Computed values

At the PBE+D3(BJ) level, BiSb2AsSeTe5 (Cm) shows an energy of mixing ΔE_mix (reference states: BiSb₃SeTe₅ and BiAs₃SeTe₅, both in space group Cm) of 13.34 meV/atom.